[transition-state theory on optB88-vdW//r2SCAN+rVV10] Pt (111), bare, tetrakis(dimethylamido)hafnium adsorbed on a full inhibitor layer of butanal (bound by butanal → C4H7O* + ½ H2; 5.4 per nm²), less one molecule per cell,, in-plane cell area 1.67 nm², pressure of the gas 10 Pa (remark: not checked against measurements; the reference layer relaxed to a lower form; with estimated vibrations): log10 of the equilibrium fractional coverage by the intact molecule, ignoring reactions (250 °C) = -7.1